Calculated properties

1. Ag5SF2 [Cm]: r²SCAN states at the Fermi level per eV per atom of its element (Ag 4d) 0.044, states at the Fermi level per eV per atom of its element (S 3p) 0.46, states at the Fermi level per eV per atom of its element (F 2p) 0.026
2. Ag6ZnAl5 [C2/m]: r²SCAN states at the Fermi level per eV per atom of its element (Ag 4d) 0.067, states at the Fermi level per eV per atom of its element (Zn 3d) 0.011, states at the Fermi level per eV per atom of its element (Al 3p) 0.34
3. CaPd2Al3 [P6/mmm]: r²SCAN states at the Fermi level per eV per atom of its element (Ca 3d) 0.36, states at the Fermi level per eV per atom of its element (Pd 4d) 0.14, states at the Fermi level per eV per atom of its element (Al 3p) 0.34
4. Hf2InP [R-3m]: r²SCAN states at the Fermi level per eV per atom of its element (Hf 5d) 0.49, states at the Fermi level per eV per atom of its element (In 5s) 0.007, states at the Fermi level per eV per atom of its element (In 5p) 0.15, states at the Fermi level per eV per atom of its element (P 3p) 0.037